Computed values

When Re3RuC2 in Pmn21 is calculated with r2SCAN meta-GGA, the total magnetic moment per atom is 0.0 μB per atom. When orthorhombic TiRu$_4$Ta$_3$O$_{16}$ in Pmm2 is calculated with r2SCAN meta-GGA (remark: the magnetic order is undecided), the total magnetic moment per atom is 0.1 μB per atom. When orthorhombic Cr$_7$Nb$_5$O$_{24}$ in Cmm2 is calculated with r2SCAN meta-GGA (remark: the magnetic order is undecided), the total magnetic moment per atom is 0.5 μB per atom. We ran r2SCAN+rVV10 on hexagonal La$_3$Mg$_2$Si$_3$ in P6$_3$/mcm and found that its total magnetic moment per atom is 0.0 μB per atom. When hexagonal BaFe$_3$Si$_3$ in P6$_3$/m is calculated with r2SCAN meta-GGA, the total magnetic moment per atom is 0.0 μB per atom. When rhombohedral Y$_6$Mg$_{22}$Zr in R3m is calculated with r2SCAN meta-GGA (remark: the magnetic order is undecided), the total magnetic moment per atom is 0.1 μB per atom. We ran r2SCAN meta-GGA on monoclinic ZrSn$_3$O$_8$ in P2/m and found that its total magnetic moment per atom is 0.0 μB per atom. When rhombohedral MgAl$_2$Se$_4$ in R-3m is calculated with r2SCAN+rVV10, the total magnetic moment per atom is 0.0 μB per atom. When rhombohedral Ba$_{23}$SrBi$_{15}$O$_{60}$(NO$_4$) in R3m is calculated with r2SCAN meta-GGA, the total magnetic moment per atom is 0.0 μB per atom. When monoclinic Al$_4$Ge$_3$O$_{12}$ in C2/m is calculated with r2SCAN meta-GGA, the total magnetic moment per atom is 0.0 μB per atom. We ran r2SCAN meta-GGA on monoclinic Sr$_3$LaAs$_2$Te in C2 and found that its total magnetic moment per atom is 0.0 μB per atom. When orthorhombic Nd$_5$NiBi$_2$ in Pbam is calculated with r2SCAN meta-GGA (remark: 4f moments left out; the magnetic order is undecided), the total magnetic moment per atom is 0.1 μB per atom. When trigonal Zr$_{11}$N$_{12}$ in P-31m is calculated with r2SCAN meta-GGA, the total magnetic moment per atom is 0.0 μB per atom. We ran DFT (PBEsol) on triclinic Ti$_2$V$_9$Se$_{16}$ in P-1 and found that its total magnetic moment per atom is 0.0 μB per atom. When tetragonal YPd$_5$Bi$_2$ in I4/mmm is calculated with r2SCAN meta-GGA, the total magnetic moment per atom is 0.0 μB per atom. We ran r2SCAN meta-GGA on tetragonal BaLaAlOsSiO$_3$ in P4/nmm and found that its total magnetic moment per atom is 0.0 μB per atom. We ran r2SCAN meta-GGA on tetragonal FePd$_7$ in I4/mmm and found that its total magnetic moment per atom is 0.7 μB per atom. We ran r2SCAN+rVV10 on orthorhombic Mg$_{10}$Cd$_4$SnTe$_{16}$ in Pma2 and found that its total magnetic moment per atom is 0.0 μB per atom. When Be6BPO4N4 in P-42m is calculated with r2SCAN+rVV10, the total magnetic moment per atom is 0.0 μB per atom. We ran r2SCAN+rVV10 on KSnF3 in P212121 and found that its total magnetic moment per atom is 0.0 μB per atom. We ran r2SCAN+rVV10 on orthorhombic Pd$_8$Au$_7$In$_3$ in Amm2 and found that its total magnetic moment per atom is 0.0 μB per atom. When tetragonal ZnAl$_6$As$_4$Se$_4$ in I-42m is calculated with r2SCAN+rVV10, the total magnetic moment per atom is 0.0 μB per atom. We ran r2SCAN meta-GGA on tetragonal V$_2$Ga in P4/nmm and found that its total magnetic moment per atom is 0.4 μB per atom. We ran rev-vdW-DF2 on trigonal AlTe$_2$ in P-3m1 and found that its total magnetic moment per atom is 0.0 μB per atom.